formula; space group; functional; result
ErNiIn; P-62m; r2SCAN; "elastic constant C11 133 GPa; elastic constant C12 79.6 GPa; elastic constant C13 86.2 GPa; elastic constant C33 112 GPa; elastic constant C44 58.4 GPa"
Gd5Sb3; P63/mcm; r2SCAN+rVV10; "nearest-neighbour bond length d(Gd–Sb) 3.08 Å; nearest-neighbour Gd–Gd distance 3.17 Å"